AlRu4Ti3 [R-3m]
functional: SCAN
volume: 13.9 Å³/atom

Ga3AlSbAs3 [Pm]
functional: DFT-r2SCAN
hole mass (harmonic mean over directions): 0.150 m_e
highest zone-centre vibration of the computed cell: 339.2 cm⁻¹
energy of mixing from Ga3AlAs4 and Ga3AlSb4 in the Pm structure: 16.50 meV/atom

AuPd2Sc3 [P4/mmm]
functional: DFT-PBEsol
density of states within about 0.2 eV of the Fermi level: 0.729 states/eV per atom
Drude plasma energy (mean over directions): 5.882 eV
Drude plasma energy (in the basal plane): 6.085 eV
Drude plasma energy (along c): 5.455 eV
resistivity times mean free path, ρλ (mean over directions): 8.449 10⁻¹⁶ Ω m²
resistivity times mean free path, ρλ (in the basal plane): 8.014 10⁻¹⁶ Ω m²

BiBa2K2Sb [P-4m2], (2+2) SL
functional: DFT-r2SCAN
energy of formation: -0.93 eV/atom